Computed values

At the r2SCAN+U level, BiMgCo₃O₈ in R3̄m shows a mean electron effective mass of 1.10 m_e. According to r2SCAN meta-GGA, La2GdMg3Pt2Au in Amm2 has a resistivity times mean free path along worst axis of 28.1 ×10⁻¹⁶ Ω m². According to r2SCAN+rVV10, Tl₂TeAt₄ in I4/mmm has a mean electron effective mass of 0.31 m_e. At the r2SCAN+rVV10 level, C₁₈H₁₂F₄MnN₂O₆ in P1̄ shows an elastic constant (C24) of -6.8 GPa, an elastic constant (C25) of -2.8 GPa, an elastic constant (C26) of 19.1 GPa, an elastic constant (C34) of -5.1 GPa, an elastic constant (C35) of -2.0 GPa and an elastic constant (C36) of 14.1 GPa. According to r2SCAN shifted to the HSE06 gap, K2InPuF8 in I-4m2 has a refractive index at 589 nm (across c) of 1.54 and a refractive index at 589 nm (along c) of 1.56. At the r2SCAN + SOC level, Cs₂TeI₄Br₂ in I4/mmm shows a valence spin splitting of 0.00 meV, a valence spin splitting coefficient α of 0.00 eV Å, a conduction spin splitting of 0.00 meV and a conduction spin splitting coefficient α of 0.00 eV Å. According to r2SCAN+rVV10, Rb₂UGeTe₄ in P2/m has a formation energy of -0.90 eV/atom. At the r2SCAN meta-GGA level, NpCu2Ge2 in I4/mmm shows a nearest neighbours (Cu–Ge) of 2.43 Å and a nearest neighbours (Np–Ge) of 3.15 Å.